- URb2Br6 [Fm-3m, No. 225]: PBEsol cell parameter a 10.85 Å, density ρ 4.622 g/cm^3, avg. NN distance r<sub>NN</sub> 2.987 Å
- BiAs<sub>3</sub>Se<sub>6</sub> [P2<sub>1</sub>/m], (001)-plane biaxial strain: -1.5%: GW (G0W0@r²SCAN) calculated lowest direct bandgap 1.249 eV
- Al2SeSCl2 [Pm], +2.4% uniaxial strain along [010]: GW (G0W0@HSE06) strong-absorption onset (α = 10 μm⁻¹) 6.630 eV, reflectance at 589 nm 9.482 %, 589 nm refractive index 1.890, optical constant k at λ = 589 nm 0.000, 193 nm refractive index 2.481, optical constant k at λ = 193 nm 0.068
- vanadium dioxide [C2/m]: HISS largest local spin magnetic moment μ<sub>spin</sub> 0.883 μB